According to PBEsol, a neutral oxygen monovacancy (V_{O}) (site 2 of 2) in YSi₂TaO₈ [No. 82] (24-atom cell, from the pure elements) has a defect formation energy of 5.5 eV.
At the PET-OMat-S (machine-learned potential) level, a neutral hafnium monovacancy (V_{Hf}) in Co₂Hf [No. 227] (24-atom cell, Hf-rich) shows a defect formation energy of 2.0 eV.
At the r2SCAN level, a neutral tungsten monovacancy (V_{W}) (site 2 of 2) in WRu₂N₃ [No. 156] (48-atom cell, from the pure elements) (remark: doubtful: it includes the strain energy of another functional's geometry) shows a defect formation energy of 1.7 eV.
According to PET-OMAD-S (machine-learned potential), a neutral Cu interstitial in LiLu4AlSe8 [F-43m] (28-atom cell, from the pure elements) has a defect formation energy of 0.5 eV.
At the r2SCAN level, a neutral nitrogen monovacancy (V_{N}) in MoN [No. 194] (32-atom cell, Mo-rich) shows a defect formation energy of 0.6 eV.
According to PBEsol, neutral antisite sodium on the arsenic sublattice (Na_{As}) in Na₃As [No. 194] (24-atom cell, Na-rich) has a defect formation energy of 1.8 eV.
According to r2SCAN, neutral antisite magnesium on the mercury sublattice (Mg_{Hg}) (next to 4 Te) in Mg₄Hg₂Se₃Te₃ [No. 156] (48-atom cell, from the pure elements) has a defect formation energy of -1.8 eV.
At the r2SCAN+rVV10 level, neutral antisite silicon on the carbon sublattice (Si_{C}) (next to 1 Si and 3 Ta) in TaSiC₂ [No. 186] (32-atom cell, from the pure elements) (remark: doubtful: it includes the strain energy of another functional's geometry) shows a defect formation energy of 3.0 eV.
According to PBEsol, a neutral carbon monovacancy (V_{C}) in Nb₂TaCN₂ [No. 187] (under +1.5% of biaxial strain in the (0001) plane (on the ordered crystal's own axes), 24-atom cell, from the pure elements) has a defect formation energy of 2.1 eV.
At the MACE-MPA-0 (machine-learned potential) level, a neutral magnesium monovacancy (V_{Mg}) (site 2 of 3) in Zn₄Mg₃O₇ [No. 160] (42-atom cell, from the pure elements) shows a defect formation energy of 7.0 eV.
According to MACE-MPA-0 (machine-learned potential), neutral antisite arsenic on the iron sublattice (As_{Fe}) in Fe₂KAs₂ [No. 139] (25-atom cell, from the pure elements) has a defect formation energy of 1.2 eV.
According to SevenNet-l3i5 (machine-learned potential), a neutral Ce vacancy in CeO2 [I41/amd] (30-atom cell, Ce-rich) has a defect formation energy of 16.3 eV.
According to LCBOP (force field), a neutral carbon interstitial (Cᵢ) in C [No. 166] (36-atom cell, from the pure elements) (remark: doubtful: it includes the strain energy of another functional's geometry) has a defect formation energy of 9.6 eV.
At the PBEsol level, neutral antisite indium on the aluminum sublattice (In_{Al}) in CuPt-ordered AlInP₂ (28-atom cell, from the pure elements) shows a defect formation energy of 0.6 eV.
According to PBE, a neutral tungsten monovacancy (V_{W}) in WGe₂ [No. 139] (27-atom cell, W-rich) has a defect formation energy of 1.2 eV.
At the PBEsol level, neutral hydrogen at an interstitial site (Hᵢ) in NbAlPb₂O₆ [No. 6] (30-atom cell, from the pure elements) shows a defect formation energy of 1.0 eV.